formula, symmetry, case, theory, remark, result
dissociation step *CH₃C(CH₂)CHC(CH₂)(CH₃)O → *CH₃C(CH)CH₂ + *CH₃C(CH₂)O on the (10-15) facet of Ru, -, -, harmonic transition-state theory on rev-vdW-DF2, this method missed its lab check on barriers, "log10(kf/s⁻¹) at 200 °C 5.8; log10(kf/s⁻¹) at 300 °C 7.1; log10(kf/s⁻¹) at 400 °C 8.0; log10 of the site-normalized backward rate constant in s⁻¹ at unit coverages, 300 °C -1.5"
otherwise H-saturated Ge(110), -, "reaction B2H6(g) → BH3* + BH3(g) (dissociative adsorption) at two bonded surface atoms (bare Ge and bare Ge), A = 1.36 nm² per surface cell", r2SCAN+rVV10, the saddle covers only part of the step, "R(B-Ge) in the transition-state geometry, new bond 2.32 Å; TS bond length of the B–B bond that is cleaved 1.94 Å; TS bond length of the shorter of the two B–H bonds that are cleaved 1.33 Å; TS bond length of the longer of the two B–H bonds that are cleaved 1.85 Å; lower bound on the size of the imaginary frequency along the reaction coordinate at the TS 287 cm-1"
GaP, -, "hydrogen-cadmium pair (Hᵢ–Cd_Ga), charge 0, C3v symmetry, local vibrational mode: the 2nd highest of 4, a bend or wag of H across its bond to P, 2-fold degenerate", DFT (r2SCAN), -, "ω_harm 434 cm-1; harmonic vibrational frequency (64-site supercell, single k-point) 413 cm-1"
"InGaZnO₄ (amorphous, quench rate = 3 K/ps)", -, "O atom (bonded to 1 Ga and 2 Zn at 1.83 to 1.98 Å), pristine, quenched model 8", DFT (r2SCAN), such values missed their lab check; a learned potential made the glass, electric quadrupole coupling constant C_Q of the O-17 nucleus 5.70 MHz; quadrupolar asymmetry 0.23
polar orthorhombic (Pca21) ZrO2 with Ge on 6.25% of the cation sites, -, "clamped to the polar phase's (001) plane at +3% biaxial strain, in its own lowest orientation, one quasi-random Zr30Ge2O64 cell", r2SCAN+rVV10, -, average QTAIM atomic charge of Ge 2.52 e; average QTAIM atomic charge of Zr 2.69 e; average QTAIM atomic charge of O -1.34 e
isolated neutral K–Re diatomic system, -, "lowest state found, E(AB) − E(A) − E(B)", scalar-relativistic ωB97M-V, "not checked against measurements; lacks spin-orbit coupling, which matters here", interaction potential at an internuclear distance of 2.8 Å 0.096 eV
gas-phase dissociation c-C4F8⁺ → c-C4F7 + F⁺, -, parent molecule: octafluorocyclobutane, ωB97M-V//ωB97X-D3(BJ), not checked against measurements, D(0 K) 11.04 eV
perovskite SrTiO3 with 1 Y for Ti and 1 Ta for Ti in 4 formula units, -, "lowest arrangement found, stress-free, space group P1, pseudocubic axes a ≤ b ≤ c, single domain at 0 K and fixed strain", DFT-LDA, "the same calculation in r2SCAN+rVV10 missed its lab check; the cell is polar, so this may be a frozen ferroelectric's response; omits the quantum motion that keeps real SrTiO3 non-polar", Tr(ε_static)/3 52.0; static dielectric constant along a 84.8; static relative permittivity along the b axis 34.9; static εr along c 36.2
"PtSi(011) (Si termination, axes b < a < c) with a CH₃O adlayer", -, in-plane cell area 1.58 nm², rev-vdW-DF2, "not checked against measurements; the surface itself rearranges; may be far too high, as forms that rebuild the surface were set aside", "adsorbate formation energy, averaged over all adsorbates at 7.6/nm², with respect to CH₄(g), H₂O(g) and H₂(g) -0.02 eV; adsorbate formation energy, averaged over all adsorbates at 10.1/nm², with respect to CH₄(g), H₂O(g) and H₂(g) 0.35 eV; adsorbate formation energy, averaged over all adsorbates at 10.8/nm², with respect to CH₄(g), H₂O(g) and H₂(g) 0.50 eV"
LuPdIn, P-62m, -, RPBE + Boltzmann transport, the same calculation in r2SCAN missed its lab check, "λa at 295 K, electron mean free path from (ρλ)_a/ρph,a 3.81 nm; electron mean free path in the c direction at 295 K, as the ρλ product over the electron-phonon resistivity 3.79 nm; a-axis electron mean free path at 295 K (current-weighted average) 4.95 nm; current-weighted electron mean free path along the c axis at 295 K 4.47 nm"
α-Al₂O₃, -, "vacancy-mediated chlorine diffusion on the oxygen sublattice, path: the lowest for long-range travel within one plane, charge +1", DFT (r2SCAN), a rival form or path lies close; a doubtful electronic state; not checked against measurements, "minimum eigenvalue of ΔPij = Pij(saddle) − ⟨Pij(ground state)⟩, averaged over orientations, P being the elastic dipole tensor (positive for expansion) -1.2 eV; intermediate principal value of the saddle-point elastic dipole tensor relative to the orientation-averaged ground state (positive = expansive) 11.3 eV; largest eigenvalue of ΔPij = Pij(saddle) − ⟨Pij(ground state)⟩ averaged over orientations (positive for lattice expansion) 13.9 eV"
pseudomorphic Pd overlayer on Ag(111), -, -, rev-vdW-DF2, the same calculation in r2SCAN+rVV10 missed its lab check on wetting, "per-atom energy of deposited monolayer 1 relative to the unstrained bulk metal (negative if the film wets the substrate) 0.20 eV; layer-resolved formation energy per atom, ML 2, relative to unstrained bulk metal 0.17 eV; layer-resolved formation energy per atom, ML 3, relative to unstrained bulk metal 0.04 eV; Δγ = (EML/sub − E_sub − N E_bulk)/A 0.43 J/m2; first-layer binding energy per atom with respect to isolated gas-phase atoms (positive if bound) 3.83 eV; energy per film atom to move the first monolayer from on top of the substrate to just below its top layer -0.31 eV"
GaN, -, "gallium-site manganese (Mn_Ga), total magnetization (μB): 2 for q = +2, 3 for q = +1", hybrid DFT (HSE06), such energies were too low in their lab check, vertical photoluminescence energy for electron capture at charge +2 1.99 eV; vertical photoionization energy for hole emission from charge state +2 1.22 eV
gaseous AsOBr2, -, name: dibromooxoarsenic, r2SCAN-D4//ωB97X-D3(BJ), not checked against measurements, first vertical ionization energy 10.05 eV; AIE (cation rearranges) 9.23 eV; VEA 3.47 eV; electron affinity (adiabatic) 4.08 eV; vertical detachment energy (VDE) of the anion 4.33 eV
zinc-blende GaAs, F-43m, "interstitial Zn, charge +2, no free-carrier scattering, 1e20 defects/cm³", PBEsol (partly with r2SCAN force constants) + T-matrix and Boltzmann transport, the same calculation in r2SCAN missed its lab check on dopants that give free carriers; the defect's scattering is probably a little low, "lattice thermal conductivity suppression (1 − κL/κL,0) at 300 K 41 %; 300 K thermal resistivity rise due to defects 20 m K/kW"
gaseous Ir(MeCp)(CO)2, -, -, ωB97M-V//PBE0-D3(BJ), -, spin multiplicity of the lowest-energy spin state 1